DFT results

## K2NpI6 [R-3]
r²SCAN+rVV10 results
E_exf: 10.7 meV/Å^2
energy of exfoliation: 71 meV per atom
ionisation energy of the monolayer: 6.65 eV
electron affinity of the monolayer: 5.15 eV